scission of surface-bound CF3C(O)2CHC(CF3)O into surface-bound CHC(CF3)O and CF3C(O)O on Rh(111)
functional: rev-vdW-DF2
remark: not checked against measurements
reaction energy (each species adsorbed separately): -0.93 eV

ion-pair production in the gas phase (e + CrO2F → CrO2⁺ + F⁻ + e)
functional: ωB97M-V//ωB97X-D3(BJ)
remark: not checked against measurements; the double hybrid and the other functionals disagree
thermochemical threshold energy at 0 K: 11.31 eV

Si27C18O45H54 supercell representing low-k OSG (SiCOH) with 2 terminal methyls per 3 Si, reaction Si-O + HF → Si-F + H-O of one molecule with one Si-O bond, at a typical Si–O–Si linkage of 145°, breaking bond 1.61 Å, target Si bonded to 4 O, leaving O to 2 Si
functional: PBE0-D3(BJ) on r2SCAN+rVV10 geometries
remark: the glass is a bond-switching model; the highest of 2 saddles
computed gap of the cell at Γ (at the transition state): 7.96 eV

InGaZnO4 (P2/m), Ir on Ga's site, with its cations ordered, net spin 1 μB at charge +1 and 2 μB at charge 0
functional: HSE06
remark: such energies were too low in their lab check
vertical photoionization energy (electron release from charge 0): 1.97 eV
vertical emission energy if radiative (hole capture at charge 0): 1.05 eV

Si-terminated bare CoSi2(111) surface (outermost trilayer Si-Co-Si), C atom (in C2H3O; bonded to O and C, and to Co of the surface) of reacted acetic acid (split into C2H3O (on Co and Si) and OH (on Si)), coverage = 0.91/nm2
functional: r2SCAN ΔSCF on r2SCAN+rVV10 geometries
remark: not checked against measurements; other products may be lower
core-level C 1s binding-energy shift (relative to C bonded to 2 O and C in gaseous AcOH, after adding the adsorbate-free surface's work function): -4.82 eV
initial-state part of the C 1s shift (relative to C bonded to 2 O and C in gaseous AcOH, after adding the adsorbate-free surface's work function): 0.22 eV
final-state (screening) part of the C 1s shift (relative to C bonded to 2 O and C in gaseous AcOH, after adding the adsorbate-free surface's work function): -5.04 eV

Al(MeCp)(CH3)2 adsorbed on Al/Sc-terminated Al3Sc(111)
functional: rev-vdW-DF2
remark: this method missed its lab check on binding energies; some starts fell apart, so it may be short-lived
harmonic free energy of adsorption at 10 Pa (200 °C): -0.09 eV
harmonic free energy of adsorption at 10 Pa (300 °C): 0.21 eV
harmonic free energy of adsorption at 10 Pa (400 °C): 0.50 eV

Cu(401) surface (Fm-3m, cubic), unreconstructed (100) vicinal
functional: LDA on rescaled PBEsol geometries
remark: not checked against measurements
surface energy: 2.12 J/m²
measured: Cu (Fm-3m): mean surface energy = 1.7 J/m² (solid-vapor)

CO adsorbed on silanol-terminated α-quartz SiO2(0001), 9.7 geminal Si–OH nm⁻², 0.70 intact molecules per nm²
functional: RPA+rSE@PBEsol//r2SCAN+rVV10
remark: the same calculation in CCSD(T)-corrected RPA+rSE missed its lab check
adsorption energy (negative if bound): -0.14 eV

Si(100)-(2×1), with one H on each dimer atom, band of the antisymmetric C-H stretch of CH2 bonded to C and Si (mixed with the antisymmetric C-H stretch of CH2 bonded to two C; one mode per cell) at the reacting site after the step Si-H* + Si(nPr)Cl3 → Si-Si(nPr)Cl2* + HCl, 1.2 nm² cell
functional: r2SCAN+rVV10
remark: the product may have lower forms
mean length of the stretching bonds: 1.099 Å
Cartesian force constant between the bond's two atoms (along the bond): 28.9 eV/Å²
share of the named motion in the band: 50 %

Cl-transfer step from adsorbed SiCl(CH3)3 to the W(110) surface, SiCl(CH3)3* → Si(CH3)3* + Cl*
functional: r2SCAN+rVV10//rev-vdW-DF2
remark: not checked against measurements
reaction energy (each species adsorbed separately): -1.81 eV

gas-phase dissociative electron attachment e⁻ + MoCp(OH) → MoCp⁻ + OH
functional: B2GP-PLYP-D3(BJ)//ωB97X-D3(BJ)
remark: not checked against measurements
thermochemical threshold energy at 0 K: 4.57 eV

gaseous GeBr3, name: tribromogermyl radical
functional: binary-encounter-Bethe (BEB) theory on Hartree-Fock orbitals with an ωB97M-V threshold
remark: not checked against measurements
total electron-impact ionization cross section at 70 eV: 14.5 Å²
total electron-impact ionization cross section at 100 eV: 13.5 Å²
total electron-impact ionization cross section at 200 eV: 10.0 Å²
total electron-impact ionization cross section at 500 eV: 5.59 Å²
total electron-impact ionization cross section at 1000 eV: 3.31 Å²

the reaction Cu(hfac)* → Cu(CF3C(O)CC(CF3)O)* + H* on Al-terminated θ-CuAl2(001), hfac: hexafluoroacetylacetonate
functional: rev-vdW-DF2
remark: the barrier may be too low, as DFT didn't follow the whole path
C-H distance in the transition state (breaking bond): 1.93 Å
magnitude of the transition state's imaginary frequency (rigid slab): 774 cm-1
net Bader charge on the adsorbate in the transition state: -3.48 e
zero-point correction to the forward barrier: -0.19 eV

monoclinic HfO2(001) film with Ti3AlC(001) top and bottom electrodes, Al atom (bonded to 1 O at 1.87 Å and 8 Ti at 2.76 to 3.04 Å; in the electrode's outer plane) in a stack
functional: PBEsol ΔSCF on r2SCAN geometries
remark: atoms' shifts narrowly missed their lab check; one small model of the interface; the stack's own moments are left out; the frozen core made Al's shifts 12% off in test molecules
core-level Al 2p binding-energy shift (relative to the mean line inside the electrode): 0.45 eV
initial-state part of the Al 2p shift (relative to the mean line inside the electrode): 0.40 eV
final-state (screening) part of the Al 2p shift (relative to the mean line inside the electrode): 0.05 eV

a-In–Ga–Zn–O with cation ratio In:Ga:Zn = 2:1:2, Ga atom (bonded to 5 O at 1.86 to 2.09 Å), defect-free, melt-quenched sample 1
functional: HSE06 on r2SCAN geometries
remark: such values missed their lab check; a learned potential made the glass
quadrupole coupling C_Q of ⁷¹Ga: 27.1 MHz

TiAl intermetallic (P4/mmm, tetragonal), unsupported nanowire of diameter 0.85 nm with its axis along [100], made, indices of the four-atom cell, 14 atoms per repeat, as Al7Ti7, 300 K, current along the wire
functional: RPBE on rescaled r2SCAN geometries
remark: not checked against measurements; another spin state competes
ballistic conductance: 2.55 G₀
ballistic conductance per cross-sectional area: 0.342 ×10¹⁵ S/m²
ratio to the bulk's ballistic conductance per area: 0.403
ratio to the bulk's conductivity (at the same constant relaxation time): 0.225
share of the ballistic conductance in the majority spin channel: 52 %

the gas-phase ion-pair formation e⁻ + Sn(SiH3)3 → Sn(SiH3)2⁺ (rearranged) + SiH3⁻ + e⁻
functional: ωB97M-V//ωB97X-D3(BJ)
remark: not checked against measurements
thermochemical threshold energy at 0 K: 7.92 eV

F-transfer step from adsorbed CF3 to the Ir(111) surface, CF3* → CF2* + F*
functional: rev-vdW-DF2
C-F distance in the transition state (breaking bond): 1.81 Å
magnitude of the transition state's imaginary frequency (rigid slab): 268 cm-1
net Bader charge on the adsorbate in the transition state: -0.46 e
zero-point correction to the forward barrier: -0.04 eV

bare Ru(0001), reaction HfCl4 → HfCl3* + Cl* at a full inhibitor layer of N,N-dimethylaniline (bound by PhNMe2 → C8H10N* + ½ H2; 1.9 per nm²), less one molecule per cell,, 1.57 nm² cell
functional: rev-vdW-DF2//r2SCAN+rVV10
remark: not checked against measurements
reaction energy (from the separated reactants to the adsorbed products): -2.73 eV

clean (111)-oriented platinum surface, one impact of a neutral 6.8 eV Xe atom, configuration of maximum force on the projectile, approach at 45° from perpendicular, extrapolated incoming path passing two first-layer Pt atoms at 0.88 and 1.29 Å, target temperature 0 K
functional: r2SCAN
remark: not checked against measurements; one trajectory, not a mean
potential energy (relative to the slab at rest and the projectile far away): 3.36 eV

I⁻ production by DEA to gas-phase TaCl3I with TaCl3 as the neutral fragment
functional: B2GP-PLYP-D3(BJ)//ωB97X-D3(BJ)
remark: not checked against measurements; a ground state's spin is unsure
thermochemical threshold energy at 0 K: 0.18 eV

SiC (F-43m, cubic), knocked-on carbon atom, primary knock-on atom with 4 bonds to Si, initial velocity along [1 0.08 0.09], 55° from head-on with a bonded neighbor, aimed 0.5 Å wide of the C atom 4.3 Å ahead, 184-atom system at 0 K
functional: r2SCAN molecular dynamics
remark: not checked against measurements
energy stored in the relaxed damage (after a recoil of 22.6 eV): 11.70 eV
energy stored in the relaxed damage (after a recoil of 24.8 eV): 11.54 eV

(2×1) reconstruction of clean Ge(001), band of the Si-H stretch of SiH3 bonded to Si (the lower in wavenumber of 2 such; one mode per cell) at the reacting site after the step Si2H6(g) → Si2H5* + H* (at neighbouring atoms of two dimers in one row (bare Ge and bare Ge)), supercell cross-section 2.6 nm²
functional: PBEsol
remark: the product may have lower forms
mean length of the stretching bonds: 1.513 Å

the gas-phase dissociative ionization e⁻ + BMe(AsH3) → BMe⁺ + AsH3 + 2 e⁻
functional: ωB97M-V//ωB97X-D3(BJ)
remark: not checked against measurements; a ground state's spin is unsure
thermochemical threshold energy at 0 K: 8.80 eV

the reaction cyclo[CCCHCHCH]* → CHCHCHCC* on Ni-terminated δ-Ni2Si(100) (axes b < a < c)
functional: RPBE//rev-vdW-DF2
activation barrier from the adsorbed reactant: 1.35 eV

gaseous ZrF4(SMe2), name: (dimethyl sulfide)tetrafluorozirconium
functional: binary-encounter-Bethe (BEB) theory on Hartree-Fock orbitals with an ωB97M-V threshold
remark: not checked against measurements; Hartree-Fock's electronic state may differ from DFT's
total electron-impact ionization cross section at 100 eV: 15.0 Å²
total electron-impact ionization cross section at 200 eV: 13.0 Å²
total electron-impact ionization cross section at 500 eV: 8.21 Å²
total electron-impact ionization cross section at 1000 eV: 5.13 Å²

SnO2 bulk (P42/mnm), etch reaction SnO2(s) + 4 CH3OH(g) → Sn(OCH3)4(g) + 2 H2O(g)
functional: rev-vdW-DF2//r2SCAN+rVV10
remark: only r2SCAN+rVV10 has a lab check's verdict
overall reaction energy per atom removed: 1.70 eV

Zr2Si (zirconium silicide) (I4/mcm, tetragonal), Zr vacancy
functional: r2SCAN + transition-state theory with r2SCAN vibrations
remark: this method missed its lab check on diffusion in compounds; uses lower magnetic states in which it wasn't relaxed
log10 of the defect's own diffusion coefficient in cm²/s at 300 °C (in the basal plane): -17.2

amorphous indium gallium oxide with an atomic In:Ga ratio of 2:1, In atom (neighbours O at 2.10, 2.21, 2.22, 2.22 and 2.33 Å; H at 1.88 Å; nearest metal Ga at 3.04 Å; 1.88 Å from the defect) at an O vacancy holding two H (charge 0; as two H on metals; the missing O was bonded to 3 In and 1 Ga; nearest metals Ga at 1.9 Å, In at 2.2 Å, In at 2.3 Å, In at 2.5 Å and In at 3.4 Å)
functional: HSE06 ΔSCF on r2SCAN geometries
remark: not checked against measurements; a learned potential made the glass
core-level In 3d binding-energy shift (relative to its element's mean in the defect-free film): 0.43 eV

TaN (tantalum nitride) (P-6m2, hexagonal), Si diffusion by exchange with a vacancy, replacing tantalum, with a tantalum-site vacancy as its partner
functional: RPBE on r2SCAN geometries
remark: the same calculation in r2SCAN missed its lab check; a structure wasn't relaxed in its final electronic state
activation energy of diffusion at a fixed vacancy concentration: 2.45 eV

one P atom filling a single Ta vacancy 0.8 Å beneath the Si-terminated (10-12) facet of TaSi2, P moves off-site on relaxation
functional: r2SCAN+rVV10 on rescaled rev-vdW-DF2 geometries
remark: the same calculation in rev-vdW-DF2 missed its lab check on pure metals; reference state: metastable, as a structure with a displaced host atom lies lower
segregation energy (from the like site 4.2 Å deep, negative if this site is favored): -2.37 eV

monoclinic HfO2 (P21/c), interstitial H
functional: DD-RSH-CAM
remark: a lower state may be missing; this method missed its lab check
highest stable charge: 1 e
lowest stable charge: -1 e